At the r2SCAN + spin-orbit coupling level, hole carriers in Ag₂GeS₃ [#44] (remark: The undoped crystal's own electrons and holes change the coefficient by 10 μV/K or more up to 10¹⁹ per cm³ at 300 K, up to 10²⁰ at 600 K and up to 10²⁰ at 900 K, and the second set's often at heavier doping and lower temperature too. Those values, of which some even have their sign reversed, hang on the gap, and on giving electrons and holes the same relaxation time. r2SCAN usually makes a gap too narrow. HSE06 gives these bands a gap of 0.80 eV) shows a Seebeck coefficient α for a doping density of 1e+18/cm³ at room temperature of 71 μV K⁻¹, a Seebeck coefficient α for a doping density of 1e+19/cm³ at room temperature of 348 μV K⁻¹, a Seebeck coefficient α for a doping density of 1e+20/cm³ at room temperature of 175 μV K⁻¹ and a Seebeck coefficient α for a doping density of 1e+21/cm³ at room temperature of 33 μV K⁻¹.